[DFT-HSE06] sapphire (Al2O3), complex of an Al monovacancy and Ge replacing Al, charge -1, spin 1/2, about C1 symmetry, nucleus: Al with 6 O at 1.91 to 1.93 Å, part of the defect, 3.75 Å from the atom with the most spin: ²⁷Al quadrupolar coupling constant = 3.70 MHz, quadrupole asymmetry parameter = 0.13, net spin within the atom's Voronoi cell = 0.000 electrons
[DD-PBE0 on HSE06 geometries] aluminum nitride (AlN), complex of a N monovacancy and C replacing N, charge -1, spin 1/2, about Cs symmetry, nucleus: Al with 4 N at 1.87 to 1.89 Å, 5.95 Å from the atom with the most spin: ²⁷Al quadrupolar coupling constant = 1.13 MHz, net spin within the atom's Voronoi cell = 0.009 electrons